Calculated properties

An O atom (bonded to 2 In and 2 Zn; 2.75 Å from the defect) at interstitial H (charge +1; as a hydroxyl; nearest metals Zn at 2.3 Å, In at 2.5 Å, In at 2.6 Å, Ga at 2.8 Å and Zn at 3.0 Å) in InGaZnO4 with an amorphous structure was studied in r2SCAN (remark: not checked against measurements; a learned potential made the glass; without the cell's charged background, about 0.2 eV higher per unit of positive charge; with the core hole its sign may differ), where its initial-state O 1s core-level shift (CLS) from the mean O binding energy in the defect-free film equals -0.06 eV and its change in the atom's initial-state O 1s binding energy on introducing the defect equals 0.40 eV.
Within scalar-relativistic ωB97M-V, an isolated pair of neutral K and Mo atoms (lowest electronic state found, relative to the separate atoms) (remark: not checked against measurements) is found to have an interatomic potential energy U(r) at r = 0.25 Å of 8528.0 eV, an interatomic potential energy U(r) at r = 0.3 Å of 5642.0 eV, an interatomic potential energy U(r) at r = 0.35 Å of 3922.5 eV, an interatomic potential energy U(r) at r = 0.4 Å of 2716.8 eV, an interatomic potential energy U(r) at r = 0.45 Å of 1942.1 eV and an interatomic potential energy U(r) at r = 0.5 Å of 1433.0 eV.
the H2SO4-assisted Si(NHSiH3)2F-NHSiH3 + H2O reaction (aqueous Si–N cleavage, silicon nitride cluster model) (3 further explicit waters, etchant at 1 mol/L, its parts already together, associative path) was studied in LC-ωPBE-D3(BJ)/SMD//B3LYP-D4 (remark: this method missed its lab check; ωB97M-V's Si-N barriers are far below those from measured etch rates), where its Gibbs free energy barrier at 25 °C (largest rise from the reactants or any preceding minimum, including off-path minima) equals 69.4 kJ mol⁻¹ and its log10 of the pseudo-first-order Eyring rate constant per bond in s⁻¹ at 25 °C and 1 mol/L preassociated etchant equals 0.6.
an O vacancy in amorphous In-Ga-Zn oxide (In:Ga:Zn = 1:3:6) (154-atom sample no. 4) was studied in r²SCAN + transition-state theory (remark: a learned potential made the glass; not checked against measurements; corrected for the glass's own relaxation), where its log10 diffusion coefficient (cm²/s) of the defect with charge +2 at T = 100 °C equals -15.2, its log10 diffusion coefficient (cm²/s) of the defect with charge +2 at T = 200 °C equals -12.2, its log10 diffusion coefficient (cm²/s) of the defect with charge +2 at T = 300 °C equals -10.2 and its log10 diffusion coefficient (cm²/s) of the defect with charge +2 at T = 400 °C equals -8.9.
zirconium on the hafnium sublattice at the 90-degree head-to-tail (011) domain wall in Pca21-phase HfO2 (a twin that exchanges b and c, by the operation (a,c,b), charge 0, defect at (0, 0, 0) of the non-polar parent's cell, one defect per 74 Å² of wall) was studied in HSE06 on r²SCAN+rVV10 geometries (remark: not checked against measurements), where its defect binding energy at the domain wall, where positive values favor binding equals -0.001 eV and its magnitude of the defect energy difference between the two domains equals 0.002 eV.
Within transition-state theory on HSE06-D3(BJ)//r²SCAN+rVV10 with a ωB97M-V cluster correction, the etch step (*O)2SiF2 + PF5(g) → (*O)SiF3 + *OPF4 (PF5 breaking the Si-O back bond; once the site has reacted with 1 HF) on amorphous SiO2 with 4.1 OH per nm² (at the Si that starts bonded to F at 1.57, F at 1.58, O at 1.59 and O at 1.61 Å, whose 1.59 Å bond breaks, 1.45 nm² cell) (remark: r2SCAN+rVV10 missed its lab check on barriers; one patch of a glass that a learned potential made; one site of one small amorphous model; the surface is metastable, as it has a lower form) is found to have a log10(r/s⁻¹) for barrier crossing per vacant site from the gas at 1 Torr and 25 °C of -14.4, a log10(r/s⁻¹) for barrier crossing per vacant site from the gas at 1 Torr and 250 °C of -8.3, a log10(r/s⁻¹) for barrier crossing per vacant site from the gas at 1 Torr and 600 °C of -4.9, a log10 of the rate constant in s⁻¹ for reaction from the adsorbed state at 25 °C of -11.2, a log10 of the rate constant in s⁻¹ for reaction from the adsorbed state at 250 °C of -1.8 and a log10 of the rate constant in s⁻¹ for reaction from the adsorbed state at 600 °C of 3.2.
the precursor complex in the gas-phase ligand metathesis of RuOF4 with AlCl3 giving RuOClF3 and AlCl2F (singlet) was studied in PBE0-D3(BJ)//ωB97X-D3(BJ) (remark: not checked against measurements), where its enthalpy at 298 K with respect to the infinitely separated reactants equals -69.2 kJ mol⁻¹.
Within detailed balance with unit sticking on rev-vdW-DF2, [CH3][N]1[SiH]2[N]([CH3])[C]12[CH3] adsorbed on Co(0001) (remark: this method missed its lab check on binding energies; some starts fell apart, so it may be short-lived) is found to have a log₁₀ of the desorption rate coefficient in s⁻¹ at 200 °C of -18.1, a log₁₀ of the desorption rate coefficient in s⁻¹ at 300 °C of -11.9 and a log₁₀ of the desorption rate coefficient in s⁻¹ at 400 °C of -7.6.
Within r²SCAN with half a core hole, an O atom (neighbours Zn at 1.93 Å (which has 2 O), Zn at 2.05 Å (4 O), In at 2.14 Å (5 O), In at 2.15 Å (5 O); 3.14 Å from the defect) at an O vacancy (charge 0; the missing O was bonded to 1 In and 3 Zn; nearest metals Zn at 1.5 Å, Zn at 1.7 Å, Zn at 1.8 Å, In at 2.3 Å and Zn at 3.3 Å) in amorphous phase of In-Ga-Zn-O with 1:1:4 cation stoichiometry (1 eV broadening, energy scale calibrated to ZnO's measured peak) (remark: not checked against measurements; a learned potential made the glass) is found to have an O K-edge XAS peak cross-section (1st of 3 peaks) of 0.89 Mb, an O K-edge XAS peak cross-section (peak 2 of 3) of 1.00 Mb and an O K-edge absorption cross section at the 3rd of 3 peaks of 0.51 Mb.
The removal of one surface atom as SiI(g) on Si0.5Ge0.5(100)-(2×1), with one H on each dimer atom, after replacing 4.9 H per nm² by I (1.23 nm² cell) was studied in HSE06//r²SCAN+rVV10 (remark: not checked against measurements; an upper bound; one random arrangement of the alloy), where its energy of removal at the most favourable site found, using surface ligands where any are needed equals 5.08 eV.
Within r²SCAN + transition-state theory, an O vacancy filled by one H in amorphous In-Ga-Zn oxide, In:Ga:Zn atomic ratio 2:1:2 (mean over sites) (remark: a learned potential made the glass; not checked against measurements; in r2SCAN it would probably ionise first at some sites) is found to have a log10(k/s⁻¹) for the lowest-barrier M–H → hydroxyl conversion at 100 °C, q = +1 of -2.3, a log10(k/s⁻¹) for the lowest-barrier M–H → hydroxyl conversion at 250 °C, q = +1 of 2.1 and a log10(k/s⁻¹) for the lowest-barrier M–H → hydroxyl conversion at 400 °C, q = +1 of 4.6.
Within r²SCAN on r²SCAN+rVV10 geometries, a surface W atom (bonded to 10 W, and to Si and Cl of the adsorbate; 0.1 Å above the adsorbate-free surface's top heavy atom; one of 2 alike) beside reacted SiCl4 (split into ClSi (on W) and 3 × Cl (on W)) on bare W(110) (coverage 0.88 per nm²) (remark: other products may be lower) is found to have a W Bader charge (ground state) of 0.11 e and a final-state Bader charge of W, including the core-hole charge of -0.52 e.